Simulation summary

Task: estimate the r2SCAN+rVV10//rev-vdW-DF2 result for SiH3OC(CH3)(CHC(CH3)(O))* → acac* + SiH3* on Mo(321) (acac: acetylacetonate) (remark: the same calculation in rev-vdW-DF2 missed its lab check; it probably has a faster way to split).
Answer: transition-state energy relative to the gas-phase reactant -4.54 eV

Task: estimate the RPBE//rev-vdW-DF2 result for the reaction Ru(PhEt)(chd)* → Ru(cyclo[CH2CHCHCHCHCH])(PhEt)* + H* on Ru(0001) precovered with 3.8 NH per nm² (1.59 nm² cell, PhEt: ethylbenzene, chd: 1,3-cyclohexadiene) (remark: any barrier to entering the layer is left out).
Answer: transition-state energy relative to the gas-phase reactant 1.71 eV